Computed values

NaTaSe₂ [P6̄m2] by r2SCAN+rVV10 => elastic shear modulus 40 GPa, Young's modulus (Y) 101 GPa
Mg31Zn8RuO40 [P4/mmm] by r2SCAN meta-GGA => elastic shear modulus 120 GPa, Young's modulus (Y) 293 GPa
Cu₂ZnSiSe₂S₂ [C2] by r2SCAN meta-GGA => elastic shear modulus 35 GPa, Young's modulus (Y) 91 GPa
WReO₆ [P4/mmm] by r2SCAN meta-GGA => elastic shear modulus 137 GPa, Young's modulus (Y) 350 GPa
Yb₃LuNiCu₃Sn₄ [Pmc2₁] by r2SCAN meta-GGA => elastic shear modulus 44 GPa, Young's modulus (Y) 111 GPa
Pt₃Te₅Se [P31m] by r2SCAN+rVV10 => elastic shear modulus 35 GPa, Young's modulus (Y) 87 GPa
Rb5SiO4(OH) [C2/m] by r2SCAN meta-GGA => elastic shear modulus 14 GPa, Young's modulus (Y) 38 GPa
hawleyite (CdS) by r2SCAN meta-GGA => elastic shear modulus 17 GPa, Young's modulus (Y) 47 GPa; vs experimental value: CdS (P63mc): shear modulus = 15 GPa, Young's modulus = 45 GPa
Rh₇In₃Sn₆ [P3̄1m] by r2SCAN meta-GGA => elastic shear modulus 42 GPa, Young's modulus (Y) 115 GPa
LaNdWO₆ [I4₁cd] by r2SCAN meta-GGA => elastic shear modulus 48 GPa, Young's modulus (Y) 126 GPa
CuTc₂O₈ [P1̄] by r2SCAN+U+rVV10 => elastic shear modulus 15 GPa, Young's modulus (Y) 38 GPa
Ca₄Al₆S₁₃ [I4̄3m] by r2SCAN meta-GGA => elastic shear modulus 12 GPa, Young's modulus (Y) 33 GPa
BaPtAl₄Si₂ [P4/mmm] by r2SCAN meta-GGA => elastic shear modulus 62 GPa, Young's modulus (Y) 153 GPa
NbO [Pm3̄m] by r2SCAN meta-GGA => elastic shear modulus 159 GPa, Young's modulus (Y) 395 GPa
ScAgSi [F-43m] by r2SCAN meta-GGA => elastic shear modulus 42 GPa, Young's modulus (Y) 108 GPa
Cu2HfI6 [P21/c] by r2SCAN+rVV10 => elastic shear modulus 8 GPa, Young's modulus (Y) 19 GPa